{"formula": "Gd2NiSb4", "sg": "P-4m2", "xc": "r²SCAN+rVV10", "largest atomic moment [μB]": 7.09, "magnetisation [T]": 0.00, "size of the spin polarisation at Fermi level [%]": 0.0, "lead of parallel spins over the best other order [meV per magnetic atom]": -9}
{"formula": "CdSb₂O₆", "sg": "P3̄1m, no. 162", "xc": "r²SCAN+rVV10", "volume [Å³ per atom]": 13}
{"formula": "ErLiS₂", "sg": "R3̄m, no. 166", "xc": "HSE", "remark": "4f levels left out", "calculated band gap [eV]": 2.7}
{"formula": "SnMgAg₄Te₄", "sg": "R3̄m, no. 166", "xc": "HSEsol", "calculated least direct gap [eV]": 1.29, "density [g/cm³]": 6.94, "energy above competing phases [meV/atom]": 14}
{"formula": "Bi₂TlLiK₂", "sg": "Ibam, no. 72", "xc": "r²SCAN", "density [g/cm³]": 5.66, "energy above competing phases [meV/atom]": -2, "cohesive energy [eV/atom]": 2.11, "states at Fermi level [per eV per atom]": 0.18}
{"formula": "niobium oxide diiodide", "sg": "C2, no. 5", "xc": "rev-vdW-DF2", "net moment [μB per atom]": 0.0}
{"formula": "Al₂NiLa", "sg": "Cmcm, no. 63", "xc": "r²SCAN", "energy of formation [eV per atom]": -0.6}
{"formula": "LaF3", "sg": "P63/mmc", "xc": "diffusion Monte Carlo on cohesion (with LDA's fixed nodes)", "cohesive energy by diffusion Monte Carlo [eV per atom]": 6.31, "experiment": "LaF3 (P-3c1): cohesive energy 6.13 eV per atom (heats of formation)"}
{"formula": "PbNi₂Y₂", "sg": "P4/mbm, no. 127", "xc": "r²SCAN", "bulk modulus [GPa]": 85}
{"formula": "InPdNa", "sg": "Cmcm, no. 63", "xc": "r²SCAN", "volume [Å³ per atom]": 25}
{"formula": "calcium carbonate", "sg": "P4₁, no. 76", "xc": "r²SCAN", "density [g/cm³]": 2.74, "energy above competing phases [meV/atom]": 61, "cohesive energy [eV/atom]": 6.02, "experiment": "CaCO3 (R-3c): cohesive energy 2849.3 kJ/mol (298.15 K, enthalpy of atomisation at 298 K); CaCO3 (vaterite): density 2.65 g/cm³"}
{"formula": "U3Pt7", "sg": "I4/mmm", "xc": "r²SCAN", "net moment [μB per atom]": 0.0}
{"formula": "Sr13Ni8O16(PO4)8", "sg": "C2/m", "xc": "r²SCAN+U", "remark": "the magnetic order is undecided", "largest atomic moment [μB]": 1.30, "magnetisation [T]": 0.02, "size of the spin polarisation at Fermi level [%]": 93}
{"formula": "IrRuCrGe", "sg": "F4̄3m, no. 216", "xc": "GGA-PBE", "density [g/cm³]": 12.47, "energy above competing phases [meV/atom]": 136, "cohesive energy [eV/atom]": 5.61, "states at Fermi level [per eV per atom]": 1.01}
{"formula": "HoPd4Au2Hg", "sg": "I4/mmm", "xc": "PBEsol, harmonic", "lowest optical phonon at Γ (negative if imaginary) by PBEsol [cm⁻¹]": 47, "highest phonon at Γ without the LO shift by PBEsol [cm⁻¹]": 176, "lowest phonon among the waves that double the cell (negative if imaginary) by PBEsol [cm⁻¹]": 45, "most imaginary phonon (negative, or 0 if there is none) by PBEsol [cm⁻¹]": 0, "top of the phonon spectrum by PBEsol [cm⁻¹]": 176, "mean phonon frequency by PBEsol [cm⁻¹]": 113}
{"formula": "AlPbF₅", "sg": "Cmmm, no. 65", "xc": "r²SCAN+rVV10", "density [g/cm³]": 6.22, "cohesive energy [eV/atom]": 4.86}
{"formula": "K2AgPdCl6", "sg": "P4/mnc", "xc": "HSEsol", "density [g/cm³]": 3.44, "energy above competing phases [meV/atom]": 39}
{"formula": "VMnO₄", "sg": "I4₁md, no. 109", "xc": "r²SCAN+U", "largest atomic moment [μB]": 2.73, "magnetisation [T]": 0.81, "lead of parallel spins over the best other order [meV per magnetic atom]": 21}
{"formula": "K₁₁Rb₃Br₁₄", "sg": "Imm2, no. 44", "xc": "r²SCAN+rVV10", "net moment [μB per atom]": 0.0}
{"formula": "EuIBr", "sg": "Pnma, no. 62", "xc": "r²SCAN+rVV10", "largest atomic moment [μB]": 6.92, "magnetisation [T]": 0.85, "lead of parallel spins over the best other order [meV per magnetic atom]": 2}
{"formula": "Fe₂N₅H₉", "sg": "R32, no. 155", "xc": "r²SCAN", "density [g/cm³]": 2.10, "energy above competing phases [meV/atom]": 113, "cohesive energy [eV/atom]": 3.57}
{"formula": "nickel oxyhydroxide", "sg": "Cm, no. 8", "case": "double counting: following, kelvin: 600", "xc": "PBEsol+DMFT at 600 K", "magnetic ions' share of the states at the poorer edge of that gap [%]": 0.0}
{"formula": "FeMgB₄", "sg": "Pbam, no. 55", "xc": "r²SCAN", "energy of formation [eV per atom]": -0.2}
{"formula": "Tl2CuRhBr6", "sg": "Fm-3m", "xc": "r²SCAN+rVV10", "density [g/cm³]": 6.68, "energy above competing phases [meV/atom]": 47, "cohesive energy [eV/atom]": 2.97}